Computed values

Cd3ZnSe4 (Pm) by PBE+D3 (remark: doubtful: it includes the strain energy of another functional's geometry) => E − E(P21 ordering) 7.622 meV/atom